Simulation summary

- MgYLu in C2: r2SCAN+rVV10 (remark: doubtful: it includes the strain energy of another functional's geometry) ΔE_mix vs. R32 MgY2 and R32 MgLu2 12.36 meV/atom